r2SCAN run on InGaAl2N3P (space group R3m), 1 + 1 superlattice finished: volume = 14.1 Å³ per atom